[DFT (r2SCAN)] Li2PtAs in F-43m: formation energy from the elements = -0.7 eV per atom
[perturbation theory (r2SCAN)] Ba2SiSb4 in I-42d, temperature: 300, bands: hse06, carriers: electrons, doping: 19: high-frequency dielectric constant ε_∞ used in the AMSET calculation = 13.7
[hybrid DFT (HSE06)] Lu3Pb2Li3Te8 in P2/m: calculated smallest direct band-gap energy E_g,dir = 1.60 eV
[Boltzmann equation in r2SCAN+U] AlMnLiF6 in P321, temperature: 300: mean relative phonon linewidth at 300 K (BTE, r2SCAN+U) = 3.56 %, relative contribution of phonon coherences to the lattice thermal conductivity at 300 K (BTE, r2SCAN+U) = 22.12 %
[DFT (r2SCAN)] SrAl4 in I4/mmm: compression modulus = 57 GPa
[DFT (r2SCAN)] AuHg3 in Pm-3m: V/N = 22 A^3/atom
[DFT (r2SCAN)] NbZr5N5H2 in R3m: ρ = 7.13 g/cm3, decomposition energy (negative if stable) = 38 meV atom⁻¹, crystal binding energy relative to isolated atoms = 6.41 eV per atom, density of states at the Fermi energy = 0.34 per eV per atom
[rev-vdW-DF2] Sn(NH3)IF in P1: V/N = 17 A^3/atom